First-principles data

Li2Ge (space group P-3m1) was studied in DFT (PBEsol), where its logarithmic mean energy of the phonons that couple equals 16.0 meV, its London penetration depth without defects equals 37 nm, its coherence length without defects equals 888 nm, its spread of the superconducting gap over the Fermi surface equals 75 % and its product of λ and the phonons' mean square energy equals 230 meV². Within DFT (PBEsol), NbRe (space group Pm-3m) is found to have a logarithmic mean energy of the phonons that couple of 21.4 meV and a product of λ and the phonons' mean square energy of 79 meV². Within DFT (PBEsol), Mo5Re3 (space group Im-3m) is found to have a logarithmic mean energy of the phonons that couple of 15.8 meV, a London penetration depth without defects of 34 nm, a coherence length without defects of 24 nm, a spread of the superconducting gap over the Fermi surface of 36 % and a product of λ and the phonons' mean square energy of 379 meV². Within DFT (PBEsol), KYPt2As2 (space group P63/mmc) is found to have a logarithmic mean energy of the phonons that couple of 8.1 meV, a London penetration depth without defects of 65 nm, a coherence length without defects of 60 nm, a spread of the superconducting gap over the Fermi surface of 51 % and a product of λ and the phonons' mean square energy of 119 meV². Within DFT (PBEsol), Ti2InN MAX phase is found to have a logarithmic mean energy of the phonons that couple of 27.5 meV, a London penetration depth without defects of 72 nm, a coherence length without defects of 645 nm, a spread of the superconducting gap over the Fermi surface of 147 % and a product of λ and the phonons' mean square energy of 489 meV². ZrBeB (space group P63/mmc) was studied in r2SCAN meta-GGA, where its logarithmic mean energy of the phonons that couple equals 36.2 meV, its London penetration depth without defects in r2SCAN equals 42 nm, its coherence length without defects in r2SCAN equals 480 nm, its spread of the superconducting gap over the Fermi surface in r2SCAN equals 43 % and its product of λ and the phonons' mean square energy in r2SCAN equals 944 meV². Within DFT (PBEsol), SrPtP (space group P63/mmc) is found to have a logarithmic mean energy of the phonons that couple of 12.6 meV, a London penetration depth without defects of 51 nm, a coherence length without defects of 187 nm, a spread of the superconducting gap over the Fermi surface of 40 % and a product of λ and the phonons' mean square energy of 180 meV². L12 TiIr3 was studied in DFT (PBEsol), where its logarithmic mean energy of the phonons that couple equals 17.9 meV, its London penetration depth without defects equals 38 nm, its coherence length without defects equals 1676 nm and its product of λ and the phonons' mean square energy equals 157 meV². Within DFT (PBEsol), Zr3Ge (space group Pm-3n) is found to have a logarithmic mean energy of the phonons that couple of 13.9 meV, a London penetration depth without defects of 68 nm, a coherence length without defects of 16 nm, a spread of the superconducting gap over the Fermi surface of 45 %, a product of λ and the phonons' mean square energy of 258 meV² and a thermodynamic critical field at 0 K of 224 mT. Within DFT (PBEsol), PdPt4Cd4 (space group I4/mmm) is found to have a logarithmic mean energy of the phonons that couple of 11.2 meV and a product of λ and the phonons' mean square energy of 28 meV². ThAu2 (space group P6/mmm) was studied in DFT (PBEsol), where its logarithmic mean energy of the phonons that couple equals 8.0 meV and its product of λ and the phonons' mean square energy equals 31 meV². Within DFT (PBEsol), Li2PdH3 (space group Immm) is found to have a logarithmic mean energy of the phonons that couple of 42.7 meV, a London penetration depth without defects of 47 nm, a coherence length without defects of 64 nm, a spread of the superconducting gap over the Fermi surface of 90 % and a product of λ and the phonons' mean square energy of 3264 meV². Within DFT (PBEsol), Ti3Ta2Sb (space group P4/mmm) is found to have a logarithmic mean energy of the phonons that couple of 15.3 meV, a London penetration depth without defects of 63 nm, a coherence length without defects of 59 nm, a spread of the superconducting gap over the Fermi surface of 61 % and a product of λ and the phonons' mean square energy of 241 meV². RhPo2 (space group Pa-3) was studied in DFT (PBEsol), where its logarithmic mean energy of the phonons that couple equals 9.0 meV, its London penetration depth without defects equals 64 nm, its coherence length without defects equals 133 nm, its spread of the superconducting gap over the Fermi surface equals 88 % and its product of λ and the phonons' mean square energy equals 93 meV². La2Th (space group R-3m) was studied in DFT (PBEsol), where its logarithmic mean energy of the phonons that couple equals 7.3 meV, its London penetration depth without defects equals 64 nm, its coherence length without defects equals 67 nm, its spread of the superconducting gap over the Fermi surface equals 19 % and its product of λ and the phonons' mean square energy equals 62 meV². Within DFT (PBEsol), LiRh6BeP3 (space group P-6m2) is found to have a logarithmic mean energy of the phonons that couple of 17.7 meV and a product of λ and the phonons' mean square energy of 190 meV². SrPdSi (space group P213) was studied in DFT (PBEsol), where its logarithmic mean energy of the phonons that couple equals 14.8 meV and its product of λ and the phonons' mean square energy equals 82 meV². Within DFT (PBEsol), strontium digallide (SrGa2) (space group P6/mmm) is found to have a logarithmic mean energy of the phonons that couple of 12.0 meV, a London penetration depth without defects of 60 nm, a coherence length without defects of 2984 nm and a product of λ and the phonons' mean square energy of 87 meV². SrGaSn (space group P3m1) was studied in DFT (PBEsol), where its logarithmic mean energy of the phonons that couple equals 7.2 meV, its London penetration depth without defects equals 73 nm, its coherence length without defects equals 100 nm, its spread of the superconducting gap over the Fermi surface equals 44 % and its product of λ and the phonons' mean square energy equals 79 meV². Within DFT (PBEsol), CaPd2P2 (space group I4/mmm) is found to have a logarithmic mean energy of the phonons that couple of 15.6 meV, a London penetration depth without defects of 46 nm, a coherence length without defects of 1728 nm and a product of λ and the phonons' mean square energy of 193 meV². Within DFT (PBEsol), RaAgAu (space group P63/mmc) is found to have a logarithmic mean energy of the phonons that couple of 6.2 meV and a product of λ and the phonons' mean square energy of 13 meV². La2In2Te (space group P63/mmc) was studied in DFT (PBEsol), where its logarithmic mean energy of the phonons that couple equals 11.5 meV and its product of λ and the phonons' mean square energy equals 16 meV². ScNb3Ru4 (space group Im-3m) was studied in DFT (PBEsol), where its logarithmic mean energy of the phonons that couple equals 12.5 meV, its London penetration depth without defects equals 64 nm, its coherence length without defects equals 8 nm, its spread of the superconducting gap over the Fermi surface equals 38 % and its product of λ and the phonons' mean square energy equals 370 meV². B19 MoRh (space group Pmma) was studied in DFT (PBEsol), where its logarithmic mean energy of the phonons that couple equals 20.5 meV, its London penetration depth without defects equals 35 nm, its coherence length without defects equals 344 nm, its spread of the superconducting gap over the Fermi surface equals 88 % and its product of λ and the phonons' mean square energy equals 237 meV².